{"formula": "monoclinic ZnSb2(10-1) surface", "sg": "C2/c, monoclinic", "xc": "DFT-r2SCAN", "surface energy γ [J m⁻²]": 0.4}
{"formula": "trigonal Al5CoTe3O18(02-21) surface", "sg": "P321, trigonal", "case": "no spin", "xc": "DFT-r2SCAN", "remark": "may be polar", "surface energy γ [J m⁻²]": 1.7}
{"formula": "tetragonal ordered Ba0.5Ca0.5Tl3(111) surface", "sg": "P4/mmm, tetragonal", "xc": "DFT-r2SCAN", "surface energy γ [J m⁻²]": 0.4}
{"formula": "hexagonal InYO3(11-20) surface", "sg": "P63cm, hexagonal", "xc": "DFT-r2SCAN", "surface energy γ [J m⁻²]": 1.0}
{"formula": "hexagonal NaBC(0001) surface", "sg": "P63/mmc, hexagonal", "xc": "DFT-r2SCAN", "surface energy γ [J m⁻²]": 0.9}
{"formula": "orthorhombic Ga3GeSbAs2(172) surface", "sg": "Pmn21, orthorhombic", "xc": "r2SCAN+rVV10", "surface energy γ [J m⁻²]": 0.8}
{"formula": "orthorhombic Be2Ir2Ba(111) surface", "sg": "Fddd, orthorhombic", "xc": "DFT-r2SCAN", "surface energy γ [J m⁻²]": 1.2}
{"formula": "trigonal NbTi2C2N(01-12) surface", "sg": "P-3m1, trigonal", "xc": "DFT-r2SCAN", "surface energy γ [J m⁻²]": 1.6}
{"formula": "LN-type TiZnO3(10-14) surface", "xc": "DFT-r2SCAN", "surface energy γ [J m⁻²]": 1.3}
{"formula": "orthorhombic CoCaO3(121) surface", "sg": "Pnma, orthorhombic", "xc": "DFT-r2SCAN", "surface energy γ [J m⁻²]": 0.8}
{"formula": "hexagonal Sr3BP3(0001) surface", "sg": "P63/m, hexagonal", "xc": "DFT-r2SCAN", "surface energy γ [J m⁻²]": 0.5}
{"formula": "triclinic NbAlMnO5(01-1) surface", "sg": "P-1, triclinic", "xc": "r2SCAN+U", "remark": "may be polar", "surface energy γ [J m⁻²]": 1.3}
{"formula": "orthorhombic BeZnP2ON4(010) surface", "sg": "Cmc21, orthorhombic", "xc": "DFT-r2SCAN", "surface energy γ [J m⁻²]": 1.8}
{"formula": "tetragonal WAl6Ba4O16(101) surface", "sg": "I-4m2, tetragonal", "xc": "DFT-r2SCAN", "remark": "may be polar", "surface energy γ [J m⁻²]": 1.2}
{"formula": "cubic TlF(210) surface", "sg": "Fm-3m, cubic", "xc": "r2SCAN+rVV10", "remark": "perhaps lowered by a distortion", "surface energy γ [J m⁻²]": 0.2}
{"formula": "tetragonal Ga2ZnHf(001) surface", "sg": "I4/mmm, tetragonal", "xc": "DFT-PBEsol", "surface energy γ [J m⁻²]": 1.5}
{"formula": "cubic ThBa6O8(100) surface", "sg": "Fm-3m, cubic", "xc": "DFT-r2SCAN", "surface energy γ [J m⁻²]": 0.5}
{"formula": "RuSiSe", "sg": "Pmn21", "case": "(110) surface", "xc": "DFT-r2SCAN", "surface energy γ [J m⁻²]": 1.1}
{"formula": "C14 Mg2Sr(10-11) surface", "sg": "P63/mmc, hexagonal", "xc": "DFT-r2SCAN", "surface energy γ [J m⁻²]": 0.7}
{"formula": "orthorhombic RhCoMgS4(110) surface", "sg": "Imma, orthorhombic", "case": "no spin", "xc": "DFT-r2SCAN", "remark": "may be polar", "surface energy γ [J m⁻²]": 1.0}
{"formula": "WMoTe2S2", "sg": "Pmc21", "case": "(100) surface", "xc": "r2SCAN+rVV10", "surface energy γ [J m⁻²]": 1.1}
{"formula": "hexagonal AlGaY(10-14) surface", "sg": "P63/mmc, hexagonal", "xc": "DFT-PBEsol", "surface energy γ [J m⁻²]": 1.2}
{"formula": "1T-SnSe2(0001) surface", "sg": "P-3m1, trigonal", "xc": "r2SCAN+rVV10", "surface energy γ [J m⁻²]": 0.1}
{"formula": "tetragonal SnGa2ZnP4(110) surface", "sg": "I-42m, tetragonal", "xc": "DFT-r2SCAN", "surface energy γ [J m⁻²]": 0.9}
{"formula": "cubic Al7Sb9(311) surface", "sg": "F-43m, cubic", "xc": "r2SCAN+rVV10", "surface energy γ [J m⁻²]": 0.6}
{"formula": "cubic CdTe3(321) surface", "sg": "Im-3m, cubic", "xc": "r2SCAN+rVV10", "surface energy γ [J m⁻²]": 0.4}
{"formula": "Zr2RhIrGeTe", "sg": "Pmm2", "case": "(101) surface", "xc": "DFT-r2SCAN", "remark": "may be polar", "surface energy γ [J m⁻²]": 1.6}
{"formula": "cubic Ni3Zn2O8(100) surface", "sg": "P4332, cubic", "case": "no spin", "xc": "r2SCAN+U", "remark": "may be polar", "surface energy γ [J m⁻²]": 1.5}
{"formula": "monoclinic VSn5Mg5LiN12(021) surface", "sg": "Pc, monoclinic", "xc": "DFT-r2SCAN", "remark": "may be polar", "surface energy γ [J m⁻²]": 1.7}
{"formula": "triclinic AlMg2F7(120) surface", "sg": "P-1, triclinic", "xc": "DFT-r2SCAN", "surface energy γ [J m⁻²]": 0.8}
{"formula": "rhombohedral Bi2Te3(0001) surface", "xc": "r2SCAN+rVV10", "surface energy γ [J m⁻²]": 0.1}
{"formula": "orthorhombic Cu2Se(001) surface", "sg": "Pca21, orthorhombic", "xc": "r2SCAN+rVV10", "surface energy γ [J m⁻²]": 0.2}